cubic carbon (C) in Fd-3m, substitutional tungsten atom (W_C), charge +1, spin 1/2, about D2d symmetry, nucleus: W with 12 C at 1.86 to 2.60 Å, part of the defect and with the most spin
functional: HSE06
remark: transition-metal guests' couplings missed their lab check; much of the isotropic part may be the PAW potential's error; the PAW potential made test molecules' isotropic parts too large; the orbital term is left out, and may be large; the isotropic part lacks core polarization; in a test radical the isotropic part was over 25% off the all-electron value
tungsten-183 principal hyperfine parameter of least magnitude: -52.5 MHz
¹⁸³W hyperfine tensor principal value of intermediate magnitude: -52.5 MHz
¹⁸³W principal hyperfine coupling constant of largest magnitude: -137 MHz